DFT results

1. Nb$_2$O$_5$ glass, reaction Nb-O + H2 → Nb-H + H-O of one molecule with one Nb-O bond, at one 1.88 Å bond picked for a low transition state and for a low product, with the attacked Nb bonded to 5 O, and the leaving O to 2 Nb at an angle of 99° to the bond, with the molecule beside it, before it reacts: r²SCAN+rVV10 (remark: a learned potential made the glass) net Bader charge of the niobium atom under attack 2.71 e, QTAIM charge of the leaving O atom -1.07 e, QTAIM charge of the molecule's attacking H atom 0.03 e, q$_{Bader}$(transferred H) -0.01 e